VASP (PBEsol) gives Al-doped Ge (10^19.95 cm⁻³) grown at 1100 °C a log₁₀ of the hole density in cm⁻³ of 19.95, an acceptor ionization energy of 0.00692 eV and a dopant supersaturation of -0.727 eV. HSE06+D3 gives BiSbCl₆ [P3] an E_f of -1.0 eV atom⁻¹.